First-principles data

When NaFeGe2O6 (C2/c) is measured, the Curie-Weiss temperature is -135 K (pyroxene, monoclinic C2/c, powder, Curie-Weiss fit above 100 K, SQUID magnetometry). We ran r2SCAN+U on NaFeGe2O6 (C2/c) and found that its Curie Weiss temperature is -94 K.

When Al2PdIr2CrTi2 (P-4m2) is calculated with r2SCAN, the wavelength (dip in reflectance) is 450 nm and the reflectance (dip in reflectance) is 45 %.

When intermetallic VMnNi2 (P4/mmm) is calculated with r2SCAN, the colour CIELAB (L*) is 84, the colour CIELAB (a*) is -2, the colour CIELAB (b*) is 3 and the colour CIELAB (C*) is 4.

We ran r2SCAN+rVV10 on Rb2PbCl4 (rubidium lead chloride) (Pbam) and found that its calculated least direct gap is 4.03 eV and its calculated band gap with spin-orbit coupling is 3.13 eV.

We ran r2SCAN on AgMgScF6 (silver magnesium scandium fluoride) (P-31c) and found that its nearest neighbours (Mg–F) is 1.99 Å, its nearest neighbours (Sc–F) is 2.02 Å and its nearest neighbours (Ag–F) is 2.48 Å.

We ran r2SCAN on Ag2Na3SbO6 (C2/m) and found that its hole mass (at 2° from a) is 4.0 m_e, its hole mass (along b) is 4.8 m_e and its hole mass (at 2° from the normal to the ab plane) is 48 m_e.

When intermetallic Nb2Fe3Co (R-3m) is calculated with r2SCAN, the net magnetic moment is 1.56 μB/atom.

We ran r2SCAN on BaPdZrS3 (barium palladium zirconium sulfide) (P2_1/m) and found that its nearest neighbours (Pd–S) is 2.37 Å, its nearest neighbours (Zr–S) is 2.50 Å and its nearest neighbours (Ba–S) is 3.15 Å.